Simulation summary

a free-standing (-101) film of 8 cation layers cut from monoclinic (P21/c) HfO2, with 2 H2O taken up on each face per 35 Å² cell by LDA on r2SCAN+rVV10 geometries (remark: the same calculation in r2SCAN+rVV10 missed its lab check) -> surface energy γ (mean of both faces, relative to the crystal and free H2O at 0 K) -0.04 J m-2, adsorption energy per H₂O relative to the bare film (negative if favorable) -1.894 eV